DFT results

crystal; symmetry; method; formation energy [eV atom⁻¹]
Pr₃GeN; #221; r²SCAN+rVV10; -1.0